Task: estimate the transition-state theory on rev-vdW-DF2//r²SCAN+rVV10 result for the reaction C6H11O* + H2 → C6H12O + H* at a full inhibitor layer of 3-hexyne (bound by hexyne + H* → C6H11*; 2.7 per nm²) on amorphous WO3 with 4.1 OH per nm² (a model of tungsten's native oxide) (1.46 nm² cell, gas at 10 Pa) (remark: r2SCAN+rVV10 missed its lab check on layers' densities and losses; one patch of a glass that a learned potential made; the loss may only thin the layer).
Answer: log10 of the net rate per site in s⁻¹, ignoring competing reactions (150 °C) -24.5, log10 of the net rate per site in s⁻¹, ignoring competing reactions (250 °C) -19.3, log10 of the net rate per site in s⁻¹, ignoring competing reactions (350 °C) -15.7 and log10 of the net rate per site in s⁻¹, ignoring competing reactions (450 °C) -13.2

Q: What does transition-state theory on r²SCAN+rVV10 give for the reaction MoO2Cl2 → MoO2Cl* + Cl* at a full inhibitor layer of butanethiol (bound by BuSH + OH* → C4H9S* + H2O; 3.8 per nm²) on hydroxylated monoclinic HfO2(-111), with 2.3 terminal OH and 2.3 bridging OH per nm² (1.31 nm² cell, gas at 10 Pa) (remark: not checked against measurements; from a constrained structure, not a true saddle; in the adsorbed product the ligand only bridges to the surface; the product can fall back, so it assumes a further step that takes 1 s; the top may be a constrained point on the way into the layer; the top of the way in, as none of the reaction's own was located; with estimated vibrations)?
A: The log10 of the net rate per site in s⁻¹, ignoring competing reactions (250 °C) is -1.0, the log10 of the net rate per site in s⁻¹, ignoring competing reactions (400 °C) is -3.7 and the log10 of the net rate per site in s⁻¹, ignoring competing reactions (550 °C) is -5.4.

Q: What does transition-state theory on optB88-vdW//r²SCAN+rVV10 give for the reaction Hf(NMe2)4 → Hf(NMe2)3* + NMe2* (Hf(NMe2)4 = tetrakis(dimethylamido)hafnium) at a full inhibitor layer of octylphosphonic acid (bound by OctPO3H2 → PC8H18O3* + ½ H2; 5.7 per nm²), less one molecule per cell, on bare Ru(0001) (1.57 nm² cell, gas at 10 Pa) (remark: not checked against measurements; a surface atom is drawn up, over an unknown barrier; from a constrained structure, not a true saddle; the final products' energy is unknown; the reference layer relaxed to a lower form; with estimated vibrations)?
A: The log10 of the net rate per site in s⁻¹, ignoring competing reactions (150 °C) is -96.3, the log10 of the net rate per site in s⁻¹, ignoring competing reactions (250 °C) is -79.2 and the log10 of the net rate per site in s⁻¹, ignoring competing reactions (350 °C) is -67.5.

Task: estimate the r²SCAN+rVV10 result for the reaction AlH3(NMe3) → AlH3* + NMe3 (AlH3(NMe3) = trihydrido(trimethylamine)aluminium) on a-SiO2 with a surface OH coverage of 4.1 per nm² (cell footprint 1.45 nm²) (remark: one patch of a glass that a learned potential made; the saddle may be that of another motion; the slab has a lower form).
Answer: Bader charge of the reacting O atom at the transition state -1.51 e, Bader charge of the reacting Al atom at the transition state 2.35 e and Bader charge of the reacting N atom at the transition state -1.04 e

Task: estimate the transition-state theory on optB88-vdW//r²SCAN+rVV10 result for the reaction Ru(EtCp)2 → C14H17Ru* + H* (by C-H scission, on the surface's metal atoms; Ru(EtCp)2 = bis(ethylcyclopentadienyl)ruthenium) at a full inhibitor layer of diethyl disulfide (bound by Et2S2 → 2 C2H5S*; 2.8 per nm²) on bare TiN(100) (1.78 nm² cell, gas at 10 Pa) (remark: not checked against measurements; from a constrained structure, not a true saddle; its electronic state is in doubt; the final products' energy is unknown; with estimated vibrations).
Answer: log10 of the net rate per site in s⁻¹, ignoring competing reactions (150 °C) -24.7, log10 of the net rate per site in s⁻¹, ignoring competing reactions (250 °C) -20.2 and log10 of the net rate per site in s⁻¹, ignoring competing reactions (350 °C) -17.1

Q: What does transition-state theory on optB88-vdW//r²SCAN+rVV10 give for the reaction Hf(NMe2)4 → Hf(NMe2)3* + NMe2* (Hf(NMe2)4 = tetrakis(dimethylamido)hafnium) at a full inhibitor layer of tris(dimethylamino)(methyl)silane (bound by SiMe(NMe2)3 → SiC5H15N2* + C2H6N*; 1.3 per nm²) on bare W(110) (1.48 nm² cell, gas at 10 Pa) (remark: not checked against measurements; the inhibitors move aside, over an unknown barrier; with estimated vibrations)?
A: The log10 of the rate constant of the reaction from the adsorbed state in s⁻¹ (250 °C) is -19.5.

Task: estimate the transition-state theory on optB88-vdW//r²SCAN+rVV10 result for the reaction CoCp(CO)2 → Co(C5H5)(CO)* + CO* (CoCp(CO)2 = dicarbonyl(cyclopentadienyl)cobalt) at a full inhibitor layer of acetylacetone (enol) (bound by Hacac → C5H7O2* + ½ H2; 2.7 per nm²), less one molecule per cell, on bare Cu(111) (1.48 nm² cell, gas at 10 Pa) (remark: not checked against measurements; an unconfirmed saddle; the inhibitors move aside, over an unknown barrier; the product can fall back, so it assumes a further step that takes 1 s; with estimated vibrations).
Answer: log10 of the net rate per site in s⁻¹, ignoring competing reactions (150 °C) -1.2, log10 of the net rate per site in s⁻¹, ignoring competing reactions (250 °C) -3.5 and log10 of the net rate per site in s⁻¹, ignoring competing reactions (350 °C) -5.0

Task: estimate the transition-state theory on r²SCAN+rVV10 result for the reaction Mo(CO)6 → Mo(CO)5* + CO* at a full inhibitor layer of hexafluoroacetylacetone (enol) (bound by Hhfac → C5HO2F6* + ½ H2; 2.6 per nm²), less one molecule per cell, on bare Mo(110) slab (10 Pa gas pressure, 1.54 nm² cell) (remark: not checked against measurements; from a constrained structure, not a true saddle; the top may be a constrained point on the way into the layer; with estimated vibrations).
Answer: log10 of the net rate per site in s⁻¹, ignoring competing reactions (350 °C) 3.1

Task: estimate the optB88-vdW//r²SCAN+rVV10 result for H2 adsorbed on β-Si3N4(0001) with 6.0 OH and 6.0 NH per nm², carrying the product of O-H* + Mo(MeCp)(CO)2(NO) → O-Mo(CO)2(NO)* + MeCpH (1.50 nm² cell) (remark: not checked against measurements; the precursor's own reaction is doubtful; the slab has a lower form).
Answer: molecular adsorption energy (negative if bound) -0.20 eV

Q: What does ωB97M-V//r²SCAN+rVV10 give for the reaction RuH(chd)(CO)2* + H2 → RuH2(CO)2(chd·H)* on Si(100)-(2×1), with one H on each dimer atom, carrying the product of Ru(chd)(CO)3 → Ru(chd)(CO)2* + CO (cell footprint 1.18 nm²) (remark: not checked against measurements; other bonds change too)?
A: The reaction energy (from the separated reactants to the adsorbed products) is 0.40 eV.